With rev-vdW-DF2, we obtain for the band of the skeletal bend at Si bonded to two C, N and O (2 modes per cell) at the reacting site after the step O-H* + SiMe2(NMe2)2 → O-SiMe2(NMe2)* + HNMe2 on hydroxylated monoclinic HfO2(-111), with 2.3 terminal OH and 2.3 bridging OH per nm² (1.3 nm² cell) (remark: not checked against measurements; the product may have lower forms; less sure, as it couples to atoms that were held) an infrared intensity (per cell, field normal to the surface) of 1.5 km/mol.

Calculations on polar orthorhombic (Pca21) ZrO2 with Mg on 6.25% of the cation sites and Mo on 6.25% of the cation sites (stress-free, one quasi-random Zr28Mg2Mo2O64 cell, uniform polarization reversal with oxygen crossing the cation planes, through Pbcm) with HSE06 on r2SCAN+rVV10 geometries yield a theoretical band gap (at the transition state) of 3.22 eV.

With rev-vdW-DF2, we obtain for Mg substituting for one Ni atom in the outermost layer of the ferromagnetic Ni(100) surface (remark: this method missed its lab check on pure metals) a substitution energy (Mg taken from solid Mg, Ni returned to ferromagnetic solid Ni) of -1.29 eV and a segregation energy (from the like site 5.2 Å deep, negative if this site is favored) of -1.11 eV.

With rev-vdW-DF2, we obtain for the reaction Al(acac)(CH3)2* → Al(CH3)2* + acac* on Al/Cu-terminated η2-CuAl(001) (axes b < c < a) (acac: acetylacetonate) (remark: this method puts whole depositions too far uphill) a reaction energy (each species adsorbed separately) of 0.94 eV.

With rev-vdW-DF2, we obtain for a BN monolayer on a polar CuBiP₂Se₆ monolayer (√7×√7 on 1×1, 19° twist, polar layer lattice-matched by strain, its polarization P directed away from BN, contact at its Cu-free surface) (remark: not checked against measurements; sensitive to the choice of valence shells) an interlayer binding energy of 15.40 meV/Å² and an interlayer spacing between the facing atomic planes of 3.450 Å.

With RPBE//r2SCAN+rVV10, we obtain for the reaction Si2Cl6(g) → Si2Cl5* + Cl* (dissociative adsorption; Si2Cl5 goes to the Si rest atom and Cl to the Si adatom) at an adatom and the nearest rest atom (bare Si and bare Si) on clean Si(111)-2×2 with adatoms (1.54 nm² cell) (remark: not checked against measurements) an adsorption energy before reaction (negative if bound) of 0.24 eV and a reaction energy (from the separated reactants to the product) of -1.08 eV.

Calculations on an ordered monolayer of the phosphonic acid C11H25O4P (R-PO(OH)2 → RPO3H* + H*, R = 11-hydroxyundecyl, H* on a surface anion) on pristine GaN(101̄0) (3.04 molecules/nm², 1 per cell) with rev-vdW-DF2 (remark: protons moved, so the layer isn't quite the equation's product) yield a number of gauche bonds in the tails of 0 per cell, a mean number of bonds to the surface of 2 per molecule and a mean bond length from the molecule's O to the surface's Ga of 1.85 Å.

Calculations on the etch step (*NH)(*O)SiF2 + HF(g) + NH3(g) → (*NH)SiF3 + *OH + NH3(g) (HF breaking the Si-O back bond, with NH3 as the proton's relay; once the site has reacted with 1 HF) on amorphous Si2N2O with 1.7 NH2, 3.4 OH and 3.4 NH per nm² (at the Si that starts bonded to F at 1.58, F at 1.60, O at 1.62 and N at 1.68 Å, whose 1.62 Å bond breaks, 1.18 nm² cell) with HSE06-D3(BJ)//r2SCAN+rVV10 (remark: r2SCAN+rVV10 missed its lab check on barriers; a higher saddle may lie on the way; its edge-sharing tetrahedra may be unusually reactive; one patch of a glass that a learned potential made; one site of one small amorphous model; the surface is metastable, as it has a lower form) yield a transition-state energy (relative to the separated reactants) of 0.26 eV and a reverse barrier (from the adsorbed products) of 0.88 eV.

With HISS, we obtain for fluorine incorporated in place of oxygen in an amorphous In-Zn-O network (In-to-Zn ratio of 1 to 5) (average over sites) (remark: a learned potential made the glass; not checked against measurements; some of its traps are shallow in r2SCAN, and may ionise in a larger cell) a transition level below conduction band (+1/-1) of -0.75 eV.

With HSE06 on r2SCAN geometries, we obtain for an O atom (bonded to 4 Zn; 3.01 Å from the defect) at an O vacancy with one H 2.3 Å away (charge -1; as H on metal; the missing O was bonded to 1 Ga and 3 Zn; the metals nearest to the vacant site are Ga at 1.5 Å, Zn at 1.7 Å, Zn at 1.7 Å, Zn at 2.6 Å and In at 3.4 Å) in amorphous In-Ga-Zn oxide (In:Ga:Zn = 1:3:6) (remark: such values missed their lab check; a learned potential made the glass; metals trap two of the electrons, and in HSE06 such forms are almost never as stable as charge +1) a quadrupole coupling C_Q of ¹⁷O of -1.46 MHz.

Calculations on an O atom (bonded to 3 Ga; 2.79 Å from the defect) at interstitial H (charge -1; as a hydroxyl; nearest metals Ga at 2.4 Å, Ga at 2.5 Å, In at 2.6 Å, Ga at 3.0 Å and Ga at 3.1 Å) in amorphous In-Ga oxide (In:Ga = 1:5) with DFT-r2SCAN (remark: not checked against measurements; a learned potential made the glass; metals trap two of the electrons, and in HSE06 such forms are almost never as stable as charge +1; without the cell's charged background, about 0.2 eV higher per unit of positive charge; with the core hole its sign may differ) yield an initial-state O 1s binding-energy shift (relative to its element's mean in the defect-free film) of 0.15 eV and an initial-state O 1s binding-energy shift (relative to the same atom without the defect) of -0.47 eV.

With DFT-HSE06, we obtain for V_O near the a-Al₂O₃/a-SiO₂ interface (1.7 Å into the a-SiO₂ from interface 1) (remark: one site in one model; a metastable level; this method missed its lab check) a transition level above valence band of amorphous Al2O3 (+2/+1) of 3.09 eV and a transition level above valence band of amorphous Al2O3 (+1/0) of 2.33 eV.

With r2SCAN+rVV10//rev-vdW-DF2, we obtain for the reaction SiH3Cl* → SiH2Cl* + H* on Si-terminated CoSi2(111) precovered with 2.7 Me-amd per nm² (1.49 nm² cell, Me-amd: N,N'-dimethylacetamidinate) (remark: not checked against measurements; the layer rearranges into a lower form than its reference; the layer has a lower arrangement that the search missed) a reaction energy (each species adsorbed separately) of -1.33 eV.

With DFT-r2SCAN, we obtain for interstitial H in amorphous In-Ga-Sn-Zn oxide (In:Ga:Sn:Zn = 2:1:1:2) (charge +1, as a hydroxyl whose O is bonded to Sn at 2.12 Å, In at 2.28 Å, In at 2.37 Å, with the next O 1.45 Å from H) (remark: a learned potential made the glass; this method's wavenumbers just missed their lab check) a harmonic O-H stretch wavenumber of 2433 cm-1, a O-H bond length of 1.031 Å and a Bader charge of H of 0.63 e.

With r2SCAN on HSE06 geometries, we obtain for the vacancy-gallium pair (V_As–Ga_As) in GaAs (charge 0, spin 1/2, about C1 symmetry, nucleus: Ga with 3 As at 2.43 to 2.51 Å and 1 Ga at 2.48 Å, 2.48 Å from the atom with the most spin) (remark: the isotropic part lacks core polarization; in a test radical the isotropic part was over 25% off the all-electron value) an isotropic ⁶⁹Ga hyperfine coupling a of 447 MHz and an axial ⁶⁹Ga hyperfine coupling b (A∥ = a + 2b) of 38.6 MHz.

Calculations on a single CuInP₂S₆-type layer of CuGaP₂S₆ (undisplaced configuration, polar-phase lattice constants) with DFT-PBEsol (remark: not checked against measurements) yield an energy relative to the polar form of 188.37 meV per 10-atom cell.

With rev-vdW-DF2, we obtain for the reaction TaF5* → TaF4* + F* on Si-terminated TaSi2(10-12) precovered with 3.9 N(CH3)2 per nm² (1.53 nm² cell) (remark: this method missed its lab check on clean surfaces' barriers; the layer rearranges into a higher form than its reference, and a lower one may exist; it binds differently on the clean surface) an energy of the transition state less that on the clean surface, both relative to the gas of 1.11 eV.

Calculations on HF₂⁻ attack on Si(SiH₃)(SnH₃)(OH)–H (molecular model of SiGeSn) in water with rupture of the Si–H bond (associative pathway, 3 additional explicit waters, etchant concentration 1 mol/L) with LC-ωPBE-D3(BJ)/SMD//B3LYP-D4 (remark: this method missed its lab check; the change with temperature is unreliable) yield a log10 of the Eyring rate per bond in s⁻¹ (80 °C, 1 mol/L of etchant) of 1.5.

With harmonic transition-state theory on r2SCAN+rVV10//rev-vdW-DF2, we obtain for the reaction Al(C2H5)(acac)* → Al(C2H5)* + acac* on Al/Cu-terminated θ-CuAl2(101) (acac: acetylacetonate) (remark: the same calculation in rev-vdW-DF2 missed its lab check on barriers) a log10 of the forward rate constant in s⁻¹ (200 °C) of 1.0, a log10 of the forward rate constant in s⁻¹ (300 °C) of 3.5, a log10 of the forward rate constant in s⁻¹ (400 °C) of 5.2 and a log10 of the backward rate constant in s⁻¹ (300 °C, per site at unit coverages) of 6.9.

With PBEsol on r2SCAN geometries, we obtain for Ga_W in a-W₂C (average over sites) (remark: not checked against measurements; a learned potential made the glass) a substitution energy (against bulk Ga and bulk W) of 0.71 eV.

Calculations on the gallium-fluorine pair (Ga_Mg–F_O) in MgO (global-minimum configuration found for each charge state) with DD-r2SCAN (remark: the pair may not be bound; not checked against measurements) yield a relaxation volume (charge +2, Fermi level at the valence band top) of 3.2 Å³, a relaxation volume (charge +2, Fermi level at the conduction band bottom) of 23.9 Å³, a slope of the formation energy with tensile biaxial strain in the (001) plane (charge +2, Fermi level at the valence band top, minimum over orientations) of -64 meV/%, a slope of the formation energy with tensile biaxial strain in the (001) plane (charge +2, Fermi level at the valence band top, maximum over orientations) of -23 meV/%, a slope of the formation energy with tensile strain under uniaxial stress along [110] (charge +2, Fermi level at the valence band top, minimum over orientations) of -30 meV/% and a slope of the formation energy with tensile strain under uniaxial stress along [110] (charge +2, Fermi level at the valence band top, maximum over orientations) of -11 meV/%.

With r2SCAN-D4//ωB97X-D3(BJ), we obtain for the gas-phase dissociative electron attachment e⁻ + Hf(NMe2)3(NSi2H6) → Hf(NMe2)3 + NSi2H6⁻ (remark: not checked against measurements) a thermochemical threshold energy at 0 K of 2.02 eV.

Calculations on hafnium incorporated on the silicon sublattice in hexagonal NbSi₂ (P6₂22, #180) with optB86b-vdW on r2SCAN geometries (remark: not checked against measurements) yield a solution energy (against bulk Hf and bulk Si) of 1.59 eV.

Calculations on a Cl atom (bonded to 2 In of the surface) of reacted ZrCl4 (split into Cl3Zr (on In and O) and Cl (on In)) on clean (111) facet of bixbyite-structured In₂O₃ (0.56 nm⁻² coverage) with r2SCAN+rVV10 (remark: other products may be lower) yield a shortest bond length Cl-In (to the surface) of 2.67 Å, a longest bond length Cl-In (to the surface) of 2.82 Å and a height above the adsorbate-free surface's top heavy atom of 0.8 Å.

Calculations on rhenium diffusion via vacancies in tetragonal Ti₂N (P4₂/mnm, #136) (occupying the Ti lattice site, associated with a missing Ti atom) with DFT-r2SCAN (remark: this method missed its lab check) yield an activation energy of diffusion at a fixed vacancy concentration of 3.27 eV.

Calculations on the etch step (*N)3Si(NH2) + HF(g) + NH3(g) → (*N)2SiF(NH2) + *NH + NH3(g) (HF breaking the Si-N back bond, with NH3 as the proton's relay) on a-Si₃N₄ (NH₂ areal density = 4.3 nm⁻², NH areal density = 4.3 nm⁻²) (at the Si atom initially coordinated to four N atoms at 1.73, 1.73, 1.79 and 1.79 Å, breaking the 1.79 Å bond, 1.16 nm² supercell) with RPBE//r2SCAN+rVV10 (remark: not checked against measurements; one patch of a glass that a learned potential made; one site of one small amorphous model; the product has a lower form; the surface is metastable, as it has a lower form) yield a reaction energy (from the separated reactants to the separated products, at the best site found) of -1.66 eV.

Calculations on a Zn atom (bonded to 4 O; to 5 O without the defect; 2.39 Å from the defect) at an O vacancy (charge 0; the missing O was bonded to 3 In and 2 Zn; nearest metals In at 1.5 Å, In at 2.3 Å, In at 2.4 Å, Zn at 2.4 Å and Zn at 2.5 Å) in non-crystalline In–Ga–Zn oxide with [In]:[Ga]:[Zn] = 4:1:1 with DFT-r2SCAN (remark: not checked against measurements; a learned potential made the glass; with the core hole its sign may differ) yield an initial-state Zn 1s binding-energy shift (relative to its element's mean in the defect-free film) of 0.20 eV and an initial-state Zn 1s binding-energy shift (relative to the same atom without the defect) of 0.45 eV.

With harmonic transition-state theory on RPBE//rev-vdW-DF2, we obtain for the reaction Ni(CH2CHCH2)(Cp)* → Ni(Cp)* + CH2CHCH2* on Ni/Si-terminated NiSi(111) precovered with 3.5 CH3 per nm² (periodic surface cell of 1.16 square nanometres) (remark: the layer rearranges into a higher form than its reference, and a lower one may exist; DFT didn't follow the whole path; may be too fast, as any rise to the separated fragments isn't counted) a log10 of the reaction probability per collision from the gas (300 °C, if the layer doesn't block it) of -15.8.

Calculations on the second activated complex formed when an aqueous HF₂⁻ ion cleaves the silicon–oxygen bond of the SiO₂ model compound Si(OSiH₃)(OH)₂-OSiH₃ (2 further explicit waters, etchant at 1 mol/L, associative path; at this point: H transfer) with B3LYP-D4/C-PCM yield a Si-O distance (bond to the leaving group) of 1.857 Å and a magnitude of the imaginary frequency of 96 cm-1.

Calculations on the reaction Mo(CH2CHCH2)Cp(CO)2* → Mo(CH2CHCH2)Cp(CO)* + CO* on Mo(321) precovered with 6.6 CO per nm² (1.67 nm² cell) with RPBE//rev-vdW-DF2 (remark: the saddle has no imaginary mode on a rigid slab; any barrier to entering the layer is left out; the saddle is mainly another motion than the bond's breaking) yield an energy of the transition state relative to the gas-phase reactant of -0.41 eV.

With DFT-PBEsol, we obtain for the band of the antisymmetric Ru-O stretch of O bonded to Hf and three Ru (2 modes per cell) at the reacting site after the step Hf(NMe2)4 → Hf(NMe2)3* + NMe2* on Ru(0001) covered by a quarter monolayer of hcp-hollow O in a (2×2) structure (slab model with a cell area of 1.0 nm²) (remark: not checked against measurements; the product may have lower forms) an infrared intensity (per cell, field normal to the surface) of 0.5 km/mol.

Calculations on the reaction O-H* + SiH3(NiPr2) → O-SiH3* + HNiPr2 (first ligand exchange) on α-quartz SiO₂(0001) (9.7 geminal silanols nm⁻²) (1.44 nm² simulation cell) with r2SCAN+rVV10 (remark: not checked against measurements) yield an adsorption energy before reaction (negative if bound) of -0.70 eV, a reaction energy (from the separated reactants to the separated products) of -0.60 eV, a reaction energy (from the separated reactants to the adsorbed products, before desorption) of -0.97 eV and a desorption energy of the gaseous product of 0.37 eV.